{"formula": "aluminum in place of silicon close to where SiO2 meets the polar surfaces of the 4H polytype of SiC", "case": "3.2 Å into the 4H-SiC from interface 1, the Si face, (0001), of 4H-SiC against SiO2, at a site bonded to 4 C", "xc": "HSE06 hybrid DFT", "remark": "one site in one model; a charge may be bound only by the small cell; this method missed its lab check", "isotropic C-13 hyperfine coupling of the atom with the most spin (charge state 0) [MHz]": 14.1}